Calculated properties

compound & space group & system & functional & remark & substitution energy [eV] \\
\hline
AlGa7Te4Se4 & P3m1 & point defect Ge_{Ga} (site 5 of 7), on 1 of 21 sublattice sites & r2SCAN+D3(BJ) & - & 1.5 \\
FePt5 & P-62m & Ni substituting for Fe, 1 in 6 & DFT (PBEsol) & - & 0.7 \\
Co6CaAs4 & P-6m2 & point defect Ni_{Co} (11-fold site), on 1 of 18 sublattice sites & DFT (PBEsol) & - & 0.0 \\
Zr2Al4C5 & R-3m & point defect As_{Al} (site 2 of 2), on 1 of 12 sublattice sites & PET-OMat-S (machine-learned potential) & - & 2.3 \\
MnCoSn4 & C2/m & Rh substituting for Co, 1 in 4 & r2SCAN meta-GGA & doubtful & -1.4 \\
α-AgGaO2 & R-3m & Fe substituting for Ga, 1 in 13 & DFT (PBEsol) & - & 2.2 \\
Ti4MgS8 & R-3m & point defect Cl_{S} (3-fold site), on 1 of 32 sublattice sites & PET-OMat-S (machine-learned potential) & - & -1.0 \\
Cu2MgSiS3Se & Cm & point defect O_{S} (site 1 of 2), on 1 of 15 sublattice sites & r2SCAN+D4 & doubtful: it includes the strain energy of another functional's geometry & -1.7 \\
Zn2CdMg2Te5 & I-4m2 & point defect Cu_{Mg}, on 1 of 10 sublattice sites & DFT-LDA & doubtful: it includes the strain energy of another functional's geometry & 2.2 \\
TiSi2 (titanium disilicide) & P3212 & point defect Cr_{Si}, on 1 of 18 sublattice sites & HSE06 hybrid DFT & - & 3.1 \\
PdTiSi & Pnma & point defect Bi_{Ti}, on 1 of 8 sublattice sites & optB86b-vdW & doubtful: it includes the strain energy of another functional's geometry & 3.8 \\
Zr5Te4 & I4/m & point defect Lu_{Zr} (7-fold site), on 1 of 15 sublattice sites & DFT (PBEsol) & - & 0.0 \\
WNbHfC3 & P3m1 & point defect Ti_{Hf}, on 1 of 4 sublattice sites & r2SCAN meta-GGA & doubtful: the cells may differ in a second way, such as a distortion that only some of them made, so their differences needn't come from the stated change & -0.2 \\
γ-nickel & - & point defect Sc_{Ni}, on 1 of 27 sublattice sites & DFT (PBEsol) & - & -1.0 \\
chalcopyrite zinc tin phosphide & - & vanadium-for-Sn substitution, on 1 of 8 sublattice sites & PET-OMat-S+D3(BJ) (machine-learned potential) & - & 0.8 \\
Al2In2As3Sb & P3m1 & point defect Te_{Sb}, on 1 of 4 sublattice sites & r2SCAN meta-GGA & doubtful & 0.4 \\
Ir2Fe & P-3m1 & point defect Co_{Fe}, on 1 of 9 sublattice sites & DFT (PBEsol) & - & 0.1 \\
Nb3B2 & P4/mbm & point defect Ga_{B}, on 1 of 12 sublattice sites & r2SCAN meta-GGA & - & 1.7 \\
Ga2Ru2YC & P4/mmm & point defect Ag_{Ru}, on 1 of 8 sublattice sites & HSE06 hybrid DFT & - & 3.2 \\
PtIr6Fe & P4/mmm & point defect Co_{Ir} (next to 2 Fe, 8 Ir and 2 Pt), on 1 of 24 sublattice sites & MACE-MPA-0 (machine-learned potential) & - & 0.0 \\
InNi2La & P63/mmc & point defect Y_{La}, on 1 of 8 sublattice sites & BEEF-vdW & doubtful: it includes the strain energy of another functional's geometry & 0.0 \\
GaRh2CaGe & I4mm & point defect Zn_{Ga}, on 1 of 5 sublattice sites & HSE06 hybrid DFT & - & 0.9 \\
CaSi3 & I4/mmm & point defect Sc_{Ca} (17-fold site), on 1 of 16 sublattice sites & DFT (PBEsol) & - & -0.1 \\
HfLa2CaO6 & R3 & point defect Sb_{Hf}, on 1 of 4 sublattice sites & WC & doubtful: it includes the strain energy of another functional's geometry & 7.9 \\